Computed values

Q: What does r2SCAN+rVV10 give for AgCoLa<sub>2</sub> in P2<sub>1</sub>/m, monoclinic?
A: The mean atomic volume is 25 Å³ per atom.

Task: estimate the r2SCAN result for substitutional Si on the Al site (next to 3 C) in Al<sub>8</sub>C<sub>3</sub>N<sub>4</sub> in R-3m, rhombohedral (Si doping level: 12.5%).
Answer: cell parameter a 3.190 Å, cell parameter along the c axis 54.77 Å, average distance from the dopant site to its 3 nearest neighbors 1.896 Å and relative change in volume per atom -2.501 %

Task: estimate the HSE06 result for substitutional I on the Se site in Cu<sub>2</sub>PSe<sub>4</sub> in I-42m, tetragonal (substitution level 1/20).
Answer: electronic density of states near the Fermi level (within about 0.4 eV) 0.537 states/eV per atom

Task: estimate the TPSS result for substitutional Br on the O site (site 1 of 2) in FeSO<sub>4</sub>F in C2/c, monoclinic (substitution level 1/16) (remark: not the ground state).
Answer: total spin moment per cell 19 μB and largest on-site spin moment 4.047 μB

Q: What does PET-OMat-S (machine-learned potential) give for Sb<sub>3</sub>Te<sub>2</sub>(11-20) in R-3m, rhombohedral (10.5-Å-thick slab)?
A: The surface energy per unit area is 0.4 J m⁻².

Task: estimate the HSE06 result for PtScMg in Pnma, orthorhombic.
Answer: electronic density of states near the Fermi level (within about 0.4 eV) 0.451 states/eV per atom

Task: estimate the LDA result for BiYO<sub>4</sub>(001) in P2/c, monoclinic (10.9-Å-thick slab) (remark: doubtful: it includes the strain energy of another functional's geometry).
Answer: surface energy per unit area 1.5 J m⁻²

Task: estimate the HSE06 result for Co<sub>2</sub>P<sub>2</sub>O<sub>7</sub> (cobalt pyrophosphate) in P2<sub>1</sub>/c, monoclinic (remark: not the ground state).
Answer: calculated bandgap 4.8 eV

Task: estimate the HSE12s result for Bi<sub>2</sub>SnZn(110) in I-42d, tetragonal (9.1-Å-thick slab).
Answer: conduction band minimum below the vacuum level 4.2 eV

Task: estimate the HSE06 result for the (11-20) surface of SrCuBi in R3m (9.1 Å film).
Answer: conduction band minimum below the vacuum level 3.1 eV

Q: What does SOGGA give for a (010)-oriented slab of Sn<sub>4</sub>Au (around 12 Å in thickness)?
A: The calculated bandgap is 0.0 eV.

Q: What does PBEsol give for Sn<sub>6</sub>AuPd<sub>8</sub>(0001) in R-3, rhombohedral (10.9-Å-thick slab)?
A: The work function φ is 4.5 eV.

Q: What does HSE06 give for CeNaSe<sub>2</sub> in R-3m, rhombohedral?
A: The magnetic moment is 0.2 μB per atom.

Task: estimate the PBEsol result for a neutral Cr antisite on the Ru site in RuCr<sub>2</sub> in Fd-3m, cubic (supercell size: 24 atoms, chemical potential limit: Cr-rich).
Answer: E<sub>f</sub> 0.9 eV

Task: estimate the HSE06 result for RhIr<sub>3</sub>P<sub>8</sub> in P1, triclinic.
Answer: median optical transition energy 5.156 eV and mixing energy relative to RhP<sub>2</sub> and IrP<sub>2</sub> in the P21/c structure -0.514 meV/atom

Task: estimate the HSE06 result for Cu<sub>2</sub>AgNi(100) in I4/mmm, tetragonal (7.5-Å-thick slab) (remark: doubtful).
Answer: electronic density of states near the Fermi level (within about 0.2 eV) 0.305 states/eV per atom

Q: What does r2SCAN give for a neutral vacancy on the Nb sublattice in Cu<sub>4</sub>PdNb in F-43m, cubic (supercell of 24 atoms)?
A: The mean radial displacement of the defect's first coordination shell (positive outward) is 0.018 Å and the greatest distance moved by any host atom is 0.118 Å.

Q: What does r2SCAN give for Ag<sub>5</sub>Au<sub>3</sub>(100) in I-4m2, tetragonal (8.1-Å-thick slab)?
A: The electronic density of states near the Fermi level (within about 0.2 eV) is 0.301 states/eV per atom.

Task: estimate the r2SCAN result for Bi<sub>4</sub>InAlSr<sub>2</sub> in Pmma, orthorhombic.
Answer: formation enthalpy -0.4 eV per atom

Q: What does SevenNet-l3i5 (machine-learned potential) give for NiZr<sub>2</sub>S<sub>4</sub> in Cm, monoclinic?
A: The mean atomic volume is 19 Å³ per atom.

Q: What does PET-OMat-S (machine-learned potential) give for Fe5PtPd4 in P4/mmm?
A: The bulk modulus is 149 GPa.

Task: estimate the r2SCAN result for a neutral Hf antisite on the Zr site in PdZr<sub>3</sub>Hf<sub>3</sub>Sb<sub>2</sub> in P31m, trigonal (27-atom supercell, elemental reference states).
Answer: E<sub>f</sub> 0.3 eV

Q: What does PBEsol give for Ni<sub>5</sub>Mo in P-62m, hexagonal (remark: without LO-TO splitting)?
A: The highest Γ-point phonon frequency is 299 cm-1.

Q: What does HSE06 give for AlZnSrBa(11-20) in R3m, rhombohedral (8.9-Å-thick slab)?
A: The work function φ is 2.8 eV.

Q: What does rVV10 give for a neutral vacancy on the In sublattice (site 2 of 8) in In<sub>8</sub>Se<sub>7</sub>S in P3m1, trigonal (supercell of 48 atoms)?
A: The calculated occupied-unoccupied gap is 0.000 eV.

Task: estimate the vdW-DF-C09 result for FePd3Cu in Cmcm (remark: doubtful: it includes the strain energy of another functional's geometry).
Answer: formation enthalpy -0.1 eV per atom

Task: estimate the LDA result for substitutional As on the Al site in A15 AlV<sub>3</sub> (As doping level: 25%).
Answer: electronic density of states near the Fermi level (within about 0.4 eV) 1.367 states/eV per atom, total spin moment per cell 0.000 μB and largest on-site spin moment 0.000 μB

Task: estimate the r2SCAN+rVV10 result for D1a Ni<sub>4</sub>W(101) (11.9-Å-thick slab).
Answer: surface energy per unit area 3.5 J m⁻²

Task: estimate the HSE06 result for Ga substituting for Al (site 2 of 2) in Fe4Al3Ge in P4/mmm (1 in 12) (remark: doubtful: the cell isn't fully relaxed).
Answer: electronic density of states near the Fermi level (within about 0.4 eV) 0.236 states/eV per atom, spin polarisation of the electronic states near the Fermi level -12.66 %, total spin moment per cell 16.83 μB and largest on-site spin moment 2.571 μB

Task: estimate the BLYP result for a neutral vacancy on the Ca sublattice in Zn<sub>2</sub>CaSr<sub>3</sub> in P4/mmm, tetragonal (24-atom supercell, elemental reference states) (remark: doubtful: it includes the strain energy of another functional's geometry).
Answer: E<sub>f</sub> 1.2 eV

Q: What does PBEsol give for Ni<sub>2</sub>PtCoFe<sub>2</sub>(110) in P4mm, tetragonal (3.6-Å-thick slab)?
A: The magnetic moment is 1.6 μB per atom.

Q: What does MACE-MPA-0+D3(BJ) (machine-learned potential) give for As substituting for Cd in rock-salt CdS in Fm-3m (1 in 27)?
A: The substitutional energy is 1.1 eV.